Calculated properties

r2SCAN on HSE06 geometries run on beta-Si3N4, hafnium replacing silicon complexed with a silicon antisite on the nitrogen site, charge -2, spin 1/2, on the N site with 3 Si at a mean 1.74 Å, about C1 symmetry, nucleus: Si with 4 N at 1.70 to 1.75 Å, 5.11 Å from the atom with the most spin (remark: the isotropic part lacks core polarization) finished: ²⁹Si isotropic hyperfine coupling constant = -7.21 MHz, anisotropic part b of the silicon-29 hyperfine interaction (where A∥ = a + 2b) = -1.12 MHz
r2SCAN run on non-crystalline In2O3, O atom (bonded to 4 In; 3.01 Å from the defect) at an O vacancy (charge +2; the missing O was bonded to 4 In; nearest metals In at 2.4 Å, In at 2.4 Å, In at 2.4 Å, In at 2.5 Å and In at 3.1 Å) (remark: not checked against measurements; a learned potential made the glass; without the cell's charged background, about 0.2 eV higher per unit of positive charge; with the core hole its sign may differ) finished: ΔE_B(O 1s, initial state) with respect to the pristine-film O average = 0.11 eV, initial-state chemical shift of the O 1s XPS binding energy from the same atom's defect-free value = -0.03 eV
CCSD(T) with measured sublimation enthalpies and rev-vdW-DF2's formation energy of the solid run on reaction RuH2(PF3)4(g) + AlH3(N(CH3)3)(g) → RuAl(s) + N(CH3)3(g) + 4 PF3(g) + 5/2 H2(g) finished: enthalpy change of the reaction at 298 K = 1.17 eV
LDA run on t-HfO2 (space group P42/nmc) with uncompensated vacancies on 3.12% of the O sublattice, coherent with the polar phase's (001) plane at -2% biaxial strain, in its own energetically preferred orientation, Hf32O62 simulation cell (remark: the same calculation in r2SCAN+rVV10 missed its lab check) finished: energy above the polar Pca2_1 film = 53.7 meV per formula unit
HSE06 run on SiO2 on Si0.75Ge0.25(001) strained to Si, O atom (bonded to 3 Si at 1.76 to 1.88 Å; 2.6 Å from the defect's centre; 1.6 Å into the Si0.75Ge0.25 from the interface) at interstitial H (charge +1; 0.4 Å into the amorphous SiO2 from the interface) in a stack (remark: one small model of the interface; the alloy is an ordered stand-in; includes a wider rearrangement of the stack) finished: IAO partial charge on O in the ground state = -0.79 e
rev-vdW-DF2 run on Ir(hfac)(CO)2 adsorbed on Ir(111) precovered with 4.3 C2H5 per nm², 1.61 nm² cell, hfac: hexafluoroacetylacetonate finished: nearest-neighbor distance from adsorbate Ir to surface Ir = 2.64 Å, nearest-neighbour C_ads–Ir_surf distance = 1.93 Å, maximum Ir–C bond distance in the adsorbate = 2.05 Å, maximum C–O bond distance in the adsorbate = 1.27 Å, maximum Ir–O bond distance in the adsorbate = 2.10 Å, max. C-C bond length (adsorbate) = 1.54 Å
LDA run on 16-formula-unit rock-salt MgO supercell with 2 Hf_Mg and 2 V_Mg, most stable configuration found, fully relaxed, C2/m symmetry, pseudocubic a ≤ b ≤ c (remark: not checked against measurements) finished: lattice parameter along the a axis = 4.128 Å, unit-cell edge length b = 4.249 Å, length of lattice vector c = 4.249 Å, V_cell/Z = 18.63 Å^3, largest deviation of α, β or γ from 90° = 0.4 degrees
PBEsol ΔSCF on r2SCAN geometries run on HfSiO4 in I41/amd, vacancy of Hf next to interstitial H, charge -1, atom: O with 1 H at 0.98 Å, 1 Si at 1.64 Å and 1 Hf at 2.28 Å, 1.0 Å from the defect (remark: such values missed their lab check) finished: ΔE_B(O 1s) relative to the perfect crystal = 1.17 eV